Within PW6B95-D3(BJ)//ωB97X-D3(BJ), the MoO2F2···SiCl2 reactant complex on the gas-phase insertion pathway to MoO2(SiCl2F)F (singlet) (remark: not checked against measurements) is found to have an enthalpy at 298 K relative to the separated reactants of -54.2 kJ/mol.
Within PBEsol on HSE06 geometries, interstitial H next to interstitial O in HfZrO4 in Pc (polar orthorhombic phase, Hf and Zr in alternate (001) planes, charge 0, spin 1/2, about C1 symmetry, nucleus: Zr with 8 O at 2.08 to 2.25 Å, 2.23 Å from the atom with the most spin) (remark: this charge is never the stable one; the isotropic part lacks core polarization) is found to have an axial ⁹¹Zr hyperfine coupling b (A∥ = a + 2b) of 0.66 MHz.
Within CCSD(T)//ωB97X-D3(BJ), the GeH2 + AsH3 dissociation channel of the isolated GeH2(AsH3) molecule (remark: not checked against measurements) is found to have a bond dissociation energy at 0 K of 0.64 eV.
The band of the twist of SiH2 bonded to C and Ge (mixed with the rock of CH3 bonded to Si; one mode per cell) at the reacting site after the step SiH3CH3(g) → SiH2CH3* + H* (at neighbouring atoms of two dimers in one row (bare Si and bare Ge)) on bare Si(001)-2×1 (2.4 nm² cell) was studied in r2SCAN+rVV10 (remark: the product may have lower forms), where its share of the named motion in the band equals 75 %.
the reaction Mo((CH3)3CN)2Cl2(g) + CH3CH(CH3)OH(g) → Mo(s) + 2 CH3C(CH2)CH3(g) + CH3C(CH3)O(g) + H2(g) + N2(g) + 2 HCl(g) was studied in RPBE//rev-vdW-DF2 (remark: this method missed its lab check, putting depositions too far uphill), where its electronic reaction energy equals 2.71 eV, its reaction free energy with each gas at 1 bar (200 °C) equals -1.49 eV, its reaction free energy with each gas at 1 bar (300 °C) equals -2.23 eV and its reaction free energy with each gas at 1 bar (400 °C) equals -2.97 eV.
Within HSE06 on r2SCAN geometries, an In atom (neighbours O at 2.02, 2.08, 2.10 and 2.12 Å; nearest metal Zn at 2.88 Å; 2.63 Å from the defect) at an O vacancy (charge +1; the missing O was bonded to 1 In and 3 Zn; nearest metals Zn at 1.9 Å, Zn at 1.9 Å, Zn at 2.5 Å, In at 2.6 Å and In at 3.3 Å) in amorphous In-Zn oxide (In:Zn = 1:3) (remark: not checked against measurements; a learned potential made the glass; it may ionize in a larger cell; this method's Ga and In couplings were 30 to 70% too small in two measured radicals; the isotropic part lacks core polarization; this form is never the stable one in HSE06) is found to have an isotropic ¹¹⁵In hyperfine coupling of 104 MHz, a principal ¹¹⁵In hyperfine value (smallest in size) of 102 MHz, a principal ¹¹⁵In hyperfine value (middle in size) of 103 MHz and a principal ¹¹⁵In hyperfine value (largest in size) of 107 MHz.
Within harmonic transition-state theory on r2SCAN+rVV10//rev-vdW-DF2, SiI2CH2CHCH2* decomposition to CH2CHCH2* + SiI2* on an Ni-terminated δ-Ni2Si(100) slab with axes labelled so that b < a < c (remark: the same calculation in rev-vdW-DF2 missed its lab check on barriers; a bond is so stretched that an adsorbate may be little more than its pieces) is found to have a log10 of the backward rate constant in s⁻¹ (300 °C, per site at unit coverages) of 6.4.
A Ga atom (bonded to 4 O at 1.82 to 1.87 Å) (the highest in coupling of 3 such) in low-density a-InGaZnO4 model with ρ = 5.24 g·cm⁻³ (defect-free, quenched sample 4) was studied in LAK on r2SCAN geometries (remark: such values missed their lab check; a learned potential made the glass), where its quadrupole coupling C_Q of ⁷¹Ga equals 25.6 MHz.
Within DFT-PBEsol, diffusion of the Al self-interstitial along the coincidence interface of CoAl(110) with Si-terminated 3C-SiC(111) (matched at 8:11 surface cells, rotated by 12.4°, SiC strained by 3.1% and -3.3%) (remark: the same calculation in r2SCAN missed its lab check; an idealized interface; metastable, as the host can rebuild around the defect; not relaxed in its magnetic state; may depend on the cell's width; the interface was relaxed in a higher electronic state) is found to have a migration barrier (along [001]) of 1.62 eV.
zinc blende Al0.67Sc0.33N with O on 6.25% of the anion sites and compensating vacancies on 2.08% of the cation sites (stress-free, one quasi-random Al31Sc16N45O3 cell) was studied in DFT (LDA) (remark: not checked against measurements), where its energy relative to the wurtzite phase equals 117.3 meV per formula unit.
A Si atom (bonded to 1 H at 1.48 Å and 3 C at 1.84 to 1.88 Å; bonded to the added H; 0.9 Å into the 4H-SiC from the interface at the Si face (0001) of 4H-SiC) at interstitial H (charge +1; 0.6 Å into the amorphous SiO2 from the interface at the Si face (0001) of 4H-SiC) in a stack of SiO2 on the polar faces of 4H-SiC was studied in PBEsol ΔSCF on HSE06 geometries (remark: atoms' shifts narrowly missed their lab check; one small model of the interface; the frozen core made Si's shifts 12% too large in test molecules), where its core-level Si 2p binding-energy shift (relative to the same atom without the defect) equals 0.40 eV, its initial-state part of the Si 2p shift (relative to the same atom without the defect) equals 0.21 eV and its final-state (screening) part of the Si 2p shift (relative to the same atom without the defect) equals 0.19 eV.
the aqueous cleavage of the Y-O bond of Y(OH)F(H2O)-OY(OH)2(H2O) (a cluster model of Y2O3) by H3PO4 (3 further explicit waters, etchant at 1 mol/L, a path on which the metal first binds the new group) was studied in r2SCAN-D4/SMD//B3LYP-D4 (remark: this method missed its lab check; includes the metal's uptake of water; the metal may hold too few waters; forms with a further bridge, which can be much lower, were left out), where its Gibbs energy of the reactant complex relative to the separated reactants (25 °C) equals -124.3 kJ/mol, its Gibbs energy of the first transition state relative to the separated reactants (Y-O forms, 25 °C) equals -114.9 kJ/mol, its Gibbs energy of the first intermediate relative to the separated reactants (with the bond whole and a new group other than water on the metal, 25 °C) equals -153.6 kJ/mol, its Gibbs energy of the second transition state relative to the separated reactants (Y-O forms, 25 °C) equals -149.3 kJ/mol, its Gibbs energy of the second intermediate relative to the separated reactants (with the bond whole and a new group other than water on the metal, 25 °C) equals -168.5 kJ/mol and its Gibbs energy of the third intermediate relative to the separated reactants (with the bond whole and a new group other than water on the metal, 25 °C) equals -148.5 kJ/mol.